Computed values

formula, system, functional, remark, adsorbate binding energy Eb (more negative = stronger binding) [eV]
"hexafluoroacetylacetone (enol) adsorbed on GaN(0001), with NH2 on three in four of the top Ga atoms and NH3 on the rest", "adsorbed as the whole molecule, 0.95 per square nanometre", ωB97M-V//r2SCAN+rVV10, "not checked against measurements; the slab has an unscreened polarization field; at best metastable, as a reacted form is lower in r2SCAN+rVV10", -0.73